Task: estimate the optB88-vdW//r2SCAN+rVV10 result for the reaction C4H10O3P* + H2O → BuPO3H2 + OH* at a full inhibitor layer of butylphosphonic acid (bound by BuPO3H2 → PC4H10O3* + H*; 3.8 per nm²) on clean (001) surface of C54-TiSi2 (1.57 nm² cell) (remark: r2SCAN+rVV10 missed its lab check on layers' densities and losses; the slab has a lower form).
Answer: energy change of reaction from isolated reactants to adsorbed products -0.06 eV, E(separated products) − E(separated reactants) 2.93 eV and ΔE_des (gaseous product) 2.99 eV

Task: estimate the rev-vdW-DF2//r2SCAN+rVV10 result for the reaction CCTBA → C12H9Co2O6* + H* (by C-H scission; CCTBA = dicobalt hexacarbonyl tert-butylacetylene) at a full inhibitor layer of aniline (bound by aniline → C6H6N* + ½ H2; 1.9 per nm²) on bare Ru(0001) (1.57 nm² cell) (remark: not checked against measurements; other bonds change too; the inhibitors move aside, over an unknown barrier).
Answer: energy change of reaction from isolated reactants to adsorbed products -4.23 eV

Q: What does HSE06-D3(BJ)//r2SCAN+rVV10 give for the reaction Co(C5H5)* + H2 → CoH* + CpH on cobaltocene-exposed amorphous HfO2 (6.7 OH·nm⁻²) carrying O-Co(C5H5)* from reaction with O-H*, with CpH released (1.19 nm² cell) (remark: not checked against measurements; one patch of a glass that a learned potential made; the precursor's own reaction is doubtful; the reference surface relaxed to a lower form)?
A: The energy change of reaction from isolated reactants to adsorbed products is 0.79 eV, the E(separated products) − E(separated reactants) is 1.46 eV and the ΔE_des (gaseous product) is 0.67 eV.

Q: What does rev-vdW-DF2//r2SCAN+rVV10 give for the reaction C2H3O2* + H2O → AcOH + OH* at a full inhibitor layer of acetic acid (bound by AcOH + OH* → C2H3O2* + H2O; 4.1 per nm²) on amorphous MoO3, OH coverage 4.1 nm⁻² (native MoOx model) (1.46 nm² cell) (remark: r2SCAN+rVV10 missed its lab check on layers' densities and losses; one patch of a glass that a learned potential made)?
A: The E(separated products) − E(separated reactants) is -0.43 eV.

Task: estimate the optB88-vdW//r2SCAN+rVV10 result for the reaction O-[C3H9Si]* + Mn(iPr-amd)2 → O-Mn(iPr-amd)* + [C3H9Si]iPr-amd (Mn(iPr-amd)2 = bis(N,N'-diisopropylacetamidinato)manganese) at a full inhibitor layer of (dimethylamino)trimethylsilane (bound by SiMe3(NMe2) + H* → SiC3H9* + C2H7N; 2.8 per nm²), less one molecule per cell, on amorphous SiO2 with 4.1 OH/nm² (1.45 nm² cell) (remark: not checked against measurements; one patch of a glass that a learned potential made; the slab has a lower form).
Answer: energy change of reaction from isolated reactants to adsorbed products 0.03 eV and E(separated products) − E(separated reactants) 0.61 eV

Q: What does optB88-vdW//r2SCAN+rVV10 give for the reaction HfCl4 → HfCl3* + Cl* at a full inhibitor layer of (3-aminopropyl)triethoxysilane (bound by APTES → SiC7H18NO2* + C2H5O*; 1.3 per nm²) on clean W(110) (1.48 nm² cell) (remark: not checked against measurements; the inhibitors move aside, over an unknown barrier; the reference layer relaxed to a lower form)?
A: The energy change of reaction from isolated reactants to adsorbed products is -1.23 eV.

Q: What does rev-vdW-DF2//r2SCAN+rVV10 give for the reaction N-H* + HfCl4 → N-HfCl3* + HCl on β-Si3N4(0001) terminated with 6.0 Cl/nm² and 6.0 NH/nm² (1.50 nm² cell) (remark: not checked against measurements)?
A: The energy change of reaction from isolated reactants to adsorbed products is 1.78 eV, the E(separated products) − E(separated reactants) is 1.93 eV and the ΔE_des (gaseous product) is 0.15 eV.

Q: What does optB88-vdW//r2SCAN+rVV10 give for the reaction Ru(EtCp)2 → C14H17Ru* + H* (by C-H scission, on the surface's metal atoms; Ru(EtCp)2 = bis(ethylcyclopentadienyl)ruthenium) at a full inhibitor layer of benzaldehyde (bound by benzaldehyde → benzaldehyde*; 2.2 per nm²), less one molecule per cell, on bare TiN(100) surface (1.78 nm² cell) (remark: not checked against measurements; its electronic state is in doubt; other bonds change too)?
A: The energy change of reaction from isolated reactants to adsorbed products is -0.64 eV.

Task: estimate the HSE06-D3(BJ)//r2SCAN+rVV10 result for the reaction Mo(PhEt)2 → Mo(PhEt)* + PhEt (Mo(PhEt)2 = bis(ethylbenzene)molybdenum) on (0001)-oriented 4H-SiC whose topmost Si atoms each carry one OH (0.98 nm² cell) (remark: not checked against measurements; its electronic state is in doubt; on the hexagonally stacked one of this polytype's two terraces).
Answer: E(separated products) − E(separated reactants) 1.03 eV

Q: What does optB88-vdW//r2SCAN+rVV10 give for the reaction [C6H6N]* + Ru(dmpd)2 → dmpd* + [C6H6N]Ru(dmpd) (Ru(dmpd)2 = bis(2,4-dimethylpentadienyl)ruthenium) at a full inhibitor layer of aniline (bound by aniline → C6H6N* + ½ H2; 5.4 per nm²), less one molecule per cell, on clean Cu(111) (1.48 nm² cell) (remark: not checked against measurements; a surface atom is drawn up, over an unknown barrier)?
A: The E(separated products) − E(separated reactants) is 3.15 eV.

Q: What does rev-vdW-DF2//r2SCAN+rVV10 give for the reaction Ge-H* + MoF6 → Ge-MoF5* + HF on Ge(100) (2×1) reconstructed surface with every dimer atom capped by one H (1.28 nm² cell) (remark: not checked against measurements)?
A: The E(separated products) − E(separated reactants) is 0.11 eV.

Task: estimate the rev-vdW-DF2//r2SCAN+rVV10 result for the reaction O-H* + RuCp2 → O-Ru(C5H5)* + CpH (RuCp2 = bis(cyclopentadienyl)ruthenium) on hydroxylated wurtzite ZnO(0001) (5.6 bridging OH/nm²) (1.08 nm² cell) (remark: not checked against measurements; the polar slab has an unscreened field).
Answer: energy change of reaction from isolated reactants to adsorbed products 0.68 eV, E(separated products) − E(separated reactants) 1.43 eV and ΔE_des (gaseous product) 0.75 eV

Task: estimate the optB88-vdW//r2SCAN+rVV10 result for the reaction MoO2Cl2 → MoOCl2* + O* at a full inhibitor layer of butanethiol (bound by BuSH → C4H9S* + H*; 4.4 per nm²) on bare Pnma-NiSi(010) (b < a, c) (1.13 nm² cell) (remark: not checked against measurements; other bonds change too; the slab has a lower form).
Answer: energy change of reaction from isolated reactants to adsorbed products -1.15 eV

Task: estimate the ωB97M-V//r2SCAN+rVV10 result for the reaction O-H* + MoO2(acac)2 → O-MoO2(acac)* + Hacac (MoO2(acac)2 = bis(acetylacetonato)dioxomolybdenum) at a full inhibitor layer of (dimethylamino)trimethylsilane (bound by SiMe3(NMe2) + H* → SiC3H9* + C2H7N; 2.7 per nm²) on amorphous Al2O3 with 7.2 OH/nm² (1.11 nm² cell) (remark: not checked against measurements; one patch of a glass that a learned potential made; the slab has a lower form).
Answer: energy change of reaction from isolated reactants to adsorbed products -0.71 eV and E(separated products) − E(separated reactants) -0.11 eV

Task: estimate the r2SCAN+rVV10 result for the reaction N-H* + Ru(PhEt)(Et-chd) → N-Ru(PhEt)(Et-chd·H)* (Ru(PhEt)(Et-chd) = (1-ethyl-1,4-cyclohexadiene)(ethylbenzene)ruthenium) on amorphous Si2N2O substrate exposing 1.7 NH2, 3.4 OH and 3.4 NH sites per square nanometer (1.18 nm² cell) (remark: not checked against measurements; its edge-sharing tetrahedra may be unusually reactive; one patch of a glass that a learned potential made; the slab has a lower form).
Answer: energy change of reaction from isolated reactants to adsorbed products 0.26 eV

Task: estimate the HSE06-D3(BJ)//r2SCAN+rVV10 result for the reaction Ru(C6H6)(chd·H)* + H2 → Ru(chd·H)(H2)* + C6H6 (with the co-reactant's H-H bond parted) on Si(100)-(2×1), with one H on each dimer atom, carrying the product of Si-H* + Ru(C6H6)(chd) → Si-Ru(C6H6)(chd·H)* (1.18 nm² cell) (remark: not checked against measurements).
Answer: E(separated products) − E(separated reactants) -0.22 eV